{"formula": "monoclinic CaMg3Zn(010) slab", "sg": "P21/m, monoclinic", "case": "slab thickness = 8.5 Å", "xc": "r2SCAN meta-GGA", "surface energy [J/m²]": 0.8}
{"formula": "Zr4Mn", "sg": "I4/m", "case": "(110) surface, 11.0 Å film", "xc": "r2SCAN meta-GGA", "surface energy [J/m²]": 1.5}